Calculated properties

With harmonic transition-state theory on r2SCAN+rVV10//rev-vdW-DF2, we obtain for CF<sub>2</sub>CCHC(CF<sub>2</sub>)OH* → CF<sub>2</sub>CCHC(CF<sub>2</sub>)O* + H* on Al/Cu-terminated θ-CuAl<sub>2</sub>(101) (remark: the same calculation in rev-vdW-DF2 missed its lab check on barriers) a log10 of the forward rate constant in s⁻¹ (200 °C) of 8.6, a log10 of the forward rate constant in s⁻¹ (300 °C) of 9.4, a log10 of the forward rate constant in s⁻¹ (400 °C) of 9.9, a log10 of the backward rate constant in s⁻¹ (300 °C, per site at unit coverages) of 0.2 and a log10 of the reaction probability per collision from the gas (300 °C) of 0.0.

With HSE, we obtain for Al on Ti's site in a stack of amorphous ZrO2 between TiN(001) electrodes with 5.2 more O per nm² (in the electrode's outer plane at interface 1, at a site bonded to 5 N + 1 O, 8.6×10¹³ per cm²) (remark: one site in one model; a hybrid's energy for a metal is a doubtful reference; not checked against measurements) a formation energy at the electrode's Fermi level (against fcc Al and hcp Ti) of 1.58 eV.

Calculations on antisite Si on the C sublattice complexed with an O substitutional on C in 4H-SiC (4H polytype, charge +1, spin 1/2, on the hexagonal site of C and the quasi-cubic site of C, about Cs symmetry, nucleus: Si with 4 C at 1.88 to 1.89 Å, 2.94 Å from the atom with the most spin) with DD-PBE0 on HSE06 geometries (remark: this charge is never the stable one; the isotropic part lacks core polarization) yield an isotropic ²⁹Si hyperfine coupling a of -26.7 MHz and an axial ²⁹Si hyperfine coupling b (A∥ = a + 2b) of -2.25 MHz.

Calculations on an O atom (bonded to 3 Ga at 1.80 to 1.94 Å) in Ga<sub>2</sub>O<sub>3</sub> (amorphous) (sample 7, generated by quenching, no defect introduced) with HSE06 on r2SCAN geometries (remark: such values missed their lab check; a learned potential made the glass; the sign means little, as η is near 1) yield a quadrupole coupling C_Q of ¹⁷O of -5.25 MHz.

With GGA-PBEsol, we obtain for Sc- and P-codoped o-Hf<sub>0.5</sub>Zr<sub>0.5</sub>O<sub>2</sub> (Pca2₁), Sc at 3.12% and P at 3.12% of the cation sublattice (no applied stress, one quasirandom Hf<sub>15</sub>Zr<sub>15</sub>ScPO<sub>64</sub> supercell, single-domain homogeneous reversal, Pbcm-mediated, O crossing from one side of the cation planes to the other) (remark: not checked against measurements) a switching barrier of 154.1 meV per formula unit, an energy of the reversed state relative to the start, with the dopants left in place of 2.2 meV per formula unit and a spontaneous polarization (half the charge switched along c) of 73.8 μC/cm².

Calculations on Ti on Al's site in wurtzite AlN (space group P63mc) (charge 0, spin 1/2, about Cs symmetry, nucleus: Ti with 4 N at 1.96 to 2.06 Å, part of the defect and with the most spin) with PBEsol on HSE06 geometries (remark: transition-metal guests' couplings missed their lab check; the orbital term is left out, and may be large) yield an axial ⁴⁷Ti hyperfine coupling b (A∥ = a + 2b) of 13.8 MHz.

Calculations on gaseous Ru(SiClF2)Cl3 with r2SCAN-D4//ωB97X-D3(BJ) yield an energy of the triplet relative to the singlet of -0.1 kJ/mol.

Calculations on EtOH adsorbed on hydroxylated α-Al2O3(0001), with 5.1 terminal OH and 5.1 bridging OH per nm² (molecular adsorption, coverage 0.73 nm⁻²) with rev-vdW-DF2//r2SCAN+rVV10 (remark: not checked against measurements; a bond of the surface opens) yield an adsorption energy (negative if bound) of -1.09 eV.

Calculations on a C atom (in C2H6Ga; bonded to 3 H and Ga; one of 2 alike) of the adsorbed product of the step O-H* + GaMe3 → O-GaMe2* + CH4 on hydroxylated monoclinic HfO2(-111), with 2.3 terminal OH, 2.3 bridging OH and 2.3 H2O per nm² (coverage 0.76 per nm²) with HSE06 ΔSCF on r2SCAN+rVV10 geometries (remark: not checked against measurements; the product may have lower forms) yield a core-level C 1s binding-energy shift (relative to C bonded to 3 H and Ga in gaseous GaMe3) of -0.93 eV.

With binary-encounter-Bethe (BEB) theory on G0W0 levels//ωB97X-D3(BJ), we obtain for gaseous B(SiH3)3 (name: tris(silyl)borane) (remark: not checked against measurements) an electron energy at the peak of the ionization cross section of 58 eV.

Calculations on a Pd substitutional on Si in β-Si<sub>3</sub>N<sub>4</sub> (charge -3, spin 1/2, about C1 symmetry, nucleus: N with 2 Si at 1.63 to 1.65 Å and 1 Pd at 2.01 Å, 2.01 Å from the atom with the most spin) with r2SCAN on HSE06 geometries (remark: in a test radical the isotropic part was over 25% off the all-electron value) yield an isotropic ¹⁴N hyperfine coupling a of 8.51 MHz and an axial ¹⁴N hyperfine coupling b (A∥ = a + 2b) of 2.37 MHz.

Calculations on polar orthorhombic (Pca21) ZrO2 ((011) film at +3% biaxial strain, uniform polarization reversal with the polar and spacer layers swapping roles) with HSE06 on r2SCAN+rVV10 geometries yield a calculated band gap (at the transition state) of 5.78 eV.

Calculations on the gas-phase reaction Mo(CO)5(NCMe) → Mo(CO)5 + MeCN (NCMe: acetonitrile) with a collision-limit estimate on r2SCAN-D4//PBE0-D3(BJ) (remark: not checked against measurements) yield a log10 of an upper bound on the high-pressure rate constant in s⁻¹ (200 °C) of 3.4, a log10 of an upper bound on the high-pressure rate constant in s⁻¹ (300 °C) of 5.9 and a log10 of an upper bound on the high-pressure rate constant in s⁻¹ (400 °C) of 7.7.

With r2SCAN ΔSCF on r2SCAN+rVV10 geometries, we obtain for a C atom (bonded to 3 H and C; 1.4 Å above the adsorbate-free surface's top heavy atom) of intact adsorbed AlEt2Cl on α-cristobalite SiO2(101) with 4.9 single silanols per nm² (coverage 0.61 per nm²) (remark: not checked against measurements) a core-level C 1s binding-energy shift (relative to C bonded to 3 H and C in gaseous AlEt2Cl, a mean over 2 such atoms) of -0.72 eV, an initial-state part of the C 1s shift (relative to C bonded to 3 H and C in gaseous AlEt2Cl, a mean over 2 such atoms) of 0.01 eV and a final-state (screening) part of the C 1s shift (relative to C bonded to 3 H and C in gaseous AlEt2Cl, a mean over 2 such atoms) of -0.73 eV.

With r2SCAN+rVV10, we obtain for a hexagonal wurtzite Al<sub>0.75</sub>Y<sub>0.25</sub>N(0001) slab between the Zr-terminated (111) surfaces of two ZrN electrodes shorted together (8-cation-plane alloy film, zigzag-chain minority-cation order, ZrN (rock salt) strained to match, abrupt contacts, single-domain state, planes indexed from the contact P points away from) (remark: not checked against measurements) an out-of-plane polar cation-anion offset in cation plane 7 of 0.62 Å and an out-of-plane polar cation-anion offset in cation plane 8 of 0.60 Å.

With rev-vdW-DF2, we obtain for Zn in place of one Al atom in the top plane of the Al-terminated NiAl(100) surface (remark: this method missed its lab check on pure metals) a segregation energy (from the like site 5.7 Å deep, negative if this site is favored) of -0.67 eV.

With ωB97M-V/C-PCM//B3LYP-D4, we obtain for the aqueous cleavage of the Si-O bond of Si(CH3)(OH)2-OSiH3 (a cluster model of a low-k organosilicate) by acid hydrolysis with H3O⁺ (6 further explicit waters, etchant at 1 mol/L, associative path) (remark: this method missed its lab check; probably too high, as the hydronium must stay beside the bond) a Gibbs energy of the reactant complex relative to the separated reactants (25 °C) of 16.0 kJ/mol, a Gibbs energy of the first transition state relative to the separated reactants (Si-O forms and H transfer, 25 °C) of 72.6 kJ/mol, a Gibbs energy of the intermediate relative to the separated reactants (adduct, 25 °C) of 71.8 kJ/mol, a Gibbs energy of the second transition state relative to the separated reactants (Si-O breaks, 25 °C) of 74.6 kJ/mol and a Gibbs energy of the product complex relative to the separated reactants (25 °C) of 44.3 kJ/mol.

With r2SCAN+rVV10//rev-vdW-DF2, we obtain for the formation of solid Ti<sub>5</sub>Si<sub>3</sub> via 5 Ti(N(CH<sub>3</sub>)<sub>2</sub>)4(g) + 3 Si<sub>2</sub>H<sub>6</sub>(g) → Ti<sub>5</sub>Si<sub>3</sub>(s) + 20 CH<sub>3</sub>NCH<sub>2</sub>(g) + 13 H<sub>2</sub>(g) + 3 SiH<sub>4</sub>(g) (remark: this method missed its lab check, putting depositions too far uphill) an electronic reaction energy of 28.85 eV, a reaction free energy with each gas at 1 bar (200 °C) of 7.14 eV, a reaction free energy with each gas at 1 bar (300 °C) of 3.35 eV and a reaction free energy with each gas at 1 bar (400 °C) of -0.46 eV.

Calculations on an In atom (bonded to 6 O; 3.89 Å from the defect) at an O vacancy holding one H (charge -1; as H on metal; the missing O was bonded to 2 Ga and 2 Zn; nearest metals Ga at 1.8 Å, Zn at 2.2 Å, Ga at 2.4 Å, Zn at 3.3 Å and Ga at 3.6 Å) in amorphous mixed oxide of indium, gallium and zinc in the atomic proportions 1:3:2 with r²SCAN (remark: not checked against measurements; a learned potential made the glass; metals trap two of the electrons, and in HSE06 such forms are almost never as stable as charge +1; without the cell's charged background, about 0.2 eV higher per unit of positive charge; with the core hole its sign may differ) yield an initial-state In 1s binding-energy shift (relative to its element's mean in the defect-free film) of -0.15 eV and an initial-state In 1s binding-energy shift (relative to the same atom without the defect) of 0.21 eV.

Calculations on a Cl atom (in Cl3Si; bonded to Si; Cl-Si 2.05 Å) of the adsorbed product of the step Si2Cl6 → SiCl3* + SiCl3* (SiCl3 = trichlorosilyl) on O-precovered Ru(0001) (0.25 ML, hcp sites, 2×2) (surface coverage 0.99 nm⁻²) with RPBE ΔSCF on r2SCAN+rVV10 geometries (remark: its lab check passed, but had no case like this; the product may have lower forms) yield a core-level Cl 2p3/2 binding energy (from the Fermi level, calibrated to one measured line) of 199.36 eV.

With r2SCAN+rVV10 on rev-vdW-DF2 geometries, we obtain for an ordered monolayer of the sulfonic acid C4H10O3S (R-SO3H → RSO3* + ½ H2, R = butyl) on bare Ag(111) (4.63 molecules per nm², 1 per cell) (remark: not checked against measurements) a reaction energy per molecule (from the uncoated surface and the gas, negative if favourable) of -1.39 eV and a work function of the uncoated surface of 4.53 eV.

Calculations on the reaction Ti(N(CH3)2)2(Cp)* → Ti(N(CH3)2)(Cp)* + N(CH3)2* on Si/Ti-terminated C54-TiSi2(131) (axes a < b < c) with harmonic transition-state theory on RPBE//rev-vdW-DF2 (remark: no saddle was found on the path) yield a log10 of the forward rate constant in s⁻¹ (200 °C) of 13.0, a log10 of the forward rate constant in s⁻¹ (300 °C) of 13.1, a log10 of the forward rate constant in s⁻¹ (400 °C) of 13.1 and a log10 of the backward rate constant in s⁻¹ (300 °C, per site at unit coverages) of 3.0.

Calculations on Si- and Ce-codoped o-ZrO<sub>2</sub> (Pca2₁), Si at 3.12% and Ce at 3.12% of the cation sublattice (zero stress, single Zr<sub>30</sub>SiCeO<sub>64</sub> SQS, homogeneous polarization switching via the tetragonal phase) with GGA-PBEsol (remark: the same calculation in r2SCAN+rVV10 missed its lab check; probably an upper bound; real films switch at far lower fields) yield an intrinsic coercive field from the path's steepest slope (forward) of 6.1 MV/cm and an intrinsic coercive field from the path's steepest slope (backward) of 8.4 MV/cm.

With ωB97M-V/SMD//B3LYP-D4, we obtain for Si-O bond rupture in the Si(C<sub>6</sub>H<sub>5</sub>)(OH)<sub>2</sub>-OSiH<sub>3</sub> model cluster by HF<sub>2</sub>⁻(aq), representing a low-k film or a silane monolayer (3 additional explicit waters, etchant concentration 1 mol/L, associative mechanism, alternative to the lowest-energy path located) (remark: this method missed its lab check) a Gibbs energy barrier at 25 °C (largest rise from the reactants or any minimum reached first) of 47.8 kJ/mol.